Simulation summary

| Formula | Method | Stretched N-H bond length in the TS geometry (bond breaking) [Å] | Modulus of the imaginary harmonic frequency of the transition structure on a rigid slab [cm-1] | q_Bader(ads) at the TS [e] | E_ZPE(TS) − E_ZPE(IS) [eV] |
|---|---|---|---|---|---|
| the reaction Hf(NH)I3* → HfNI3* + H* on Hf/N-terminated HfN(100) | rev-vdW-DF2 | 1.55 | 1370 | -1.41 | -0.14 |